First-principles data

| crystal | symmetry | system | functional | remark | result |
|---|---|---|---|---|---|
| In$_4$Ga$_2$AlP$_7$ | R3m | ε_[1$\bar{1}$00] = -0.5%, uniaxial | GFN1-xTB (tight binding) | - | strain energy per atom 0.186 meV/atom; applied uniaxial stress (σ > 0 for tension) -0.398 GPa |
| Ge$_5$Si$_4$C | Imm2 | -0.5% (001) biaxial strain | SevenNet-l3i5 (machine-learned potential) | - | strain energy per atom 0.311 meV/atom; avg. in-plane stress (+ = tension) -0.499 GPa |
| YAlGeO$_5$ | Pbam | +4.5% (010) biaxial strain | PET-OMat-S (machine-learned potential) | - | strain energy per atom 37.41 meV/atom; avg. in-plane stress (+ = tension) 11.04 GPa |
| rhombohedral LaAlO3 | R-3c | -1% biaxial strain in the (10-10) plane | PBEsol | - | strain energy per atom 2.686 meV/atom; avg. in-plane stress (+ = tension) -4.106 GPa |
| Mg3HgZn4Se8 | P3m1 | -3% biaxial strain in the (0001) plane, other dimensions held | PET-MAD-S 1.6 (machine-learned potential) | - | strain energy per atom 17.99 meV/atom; avg. in-plane stress (+ = tension) -4.095 GPa |
| Sr$_5$CaO$_6$ | C2/m | -3% biaxial strain parallel to (010), zero out-of-plane strain | MACE-MPA-0 (machine-learned potential) | - | strain energy per atom 22.18 meV/atom; avg. in-plane stress (+ = tension) -7.518 GPa |
| orthorhombic KCNS | - | ε_[100] = +3%, uniaxial | PET-OMAD-S (machine-learned potential) | - | strain energy per atom 1.006 meV/atom; applied uniaxial stress (σ > 0 for tension) 0.514 GPa |
| IrO$_2$ | P4$_2$/mnm | [100], [001] shear strain component = +2.25% | PET-OMAD-S (machine-learned potential) | - | strain energy per atom 1.920 meV/atom; shearing stress 2.581 GPa |
| Pd20AgAu3 | I4/mmm | +2.4% uniaxial strain along [110] | PET-OMat-S (machine-learned potential) | - | strain energy per atom 1.464 meV/atom; applied uniaxial stress (σ > 0 for tension) 1.250 GPa |
| IrCu$_{11}$ | P$\bar{6}$2m | +3% (11$\bar{2}$0) biaxial strain | PET-OMat-S (machine-learned potential) | - | strain energy per atom 14.28 meV/atom; avg. in-plane stress (+ = tension) 6.026 GPa |
| Mg$_2$Pd$_6$B | Fm$\bar{3}$m | ε_[110] = +3%, uniaxial | SevenNet-l3i5 (machine-learned potential) | - | strain energy per atom 3.415 meV/atom; applied uniaxial stress (σ > 0 for tension) 2.351 GPa |
| phenacite-type Zn$_2$GeO$_4$ | - | ε_[0001] = -2%, uniaxial | PET-OMAD-S+D3(BJ) (machine-learned potential) | - | strain energy per atom 2.572 meV/atom; applied uniaxial stress (σ > 0 for tension) -3.108 GPa |
| Cd$_2$Hg$_2$ZnSe$_3$S$_2$ | Cm | +2% (100) biaxial strain | PBEsol | - | strain energy per atom 4.785 meV/atom; avg. in-plane stress (+ = tension) 1.548 GPa |
| Au | - | +0.75% (111) biaxial strain | EAM (force field) | - | strain energy per atom 1.139 meV/atom; avg. in-plane stress (+ = tension) 1.410 GPa |
| MgZn6Se5Te2 | R3m | +0.8% biaxial strain in the (0001) plane | PBEsol | - | strain energy per atom 0.932 meV/atom; avg. in-plane stress (+ = tension) 0.862 GPa |
| wurtzite InAs | - | ε_[0001] = +2%, uniaxial | LDA | - | strain energy per atom 3.440 meV/atom; applied uniaxial stress (σ > 0 for tension) 1.970 GPa |
| A15 V3Ge | Pm-3n | +1.8% shear strain between [110] and [001] | MACE-MPA-0 (machine-learned potential) | - | strain energy per atom 0.811 meV/atom; shearing stress 1.101 GPa |
| Cu$_6$BiSbSe$_8$ | Amm2 | +3.6% biaxial strain parallel to (001), zero out-of-plane strain | r2SCAN | doubtful | strain energy per atom 21.68 meV/atom |
| TaPb$_2$ | Fddd | ε = +3% along [010], all other strain components zero | PET-OMat-S (machine-learned potential) | - | strain energy per atom 10.51 meV/atom; applied uniaxial stress (σ > 0 for tension) 4.310 GPa |
| Mg4NiPtS8 | C2/m | +1.6% uniaxial strain along [100], other dimensions held | r2SCAN | - | strain energy per atom 1.745 meV/atom; applied uniaxial stress (σ > 0 for tension) 1.929 GPa |
| ordered W$_{0.75}$Mo$_{0.25}$O$_3$ | Pmmm | +1.6% (010) biaxial strain | PET-MAD-S 1.6 (machine-learned potential) | - | strain energy per atom 8.258 meV/atom; avg. in-plane stress (+ = tension) 5.997 GPa |
| γ-Ba$_4$Ta$_2$O$_9$ | P6$_3$/m | ε_[1$\bar{1}$00] = +2.4%, uniaxial | SevenNet-l3i5 (machine-learned potential) | - | strain energy per atom 2.853 meV/atom; applied uniaxial stress (σ > 0 for tension) 2.085 GPa |
| Ca$_2$NCl | R$\bar{3}$m | [1$\bar{1}$00], [11$\bar{2}$0] shear strain component = +4.5% | PET-OMat-S (machine-learned potential) | - | strain energy per atom 5.489 meV/atom; shearing stress 2.007 GPa |
| ordered Si$_{0.5}$Ge$_{0.375}$Sn$_{0.125}$ | Pmm2 | +4.5% (010) biaxial strain | LDA | - | strain energy per atom 45.47 meV/atom; avg. in-plane stress (+ = tension) 6.837 GPa |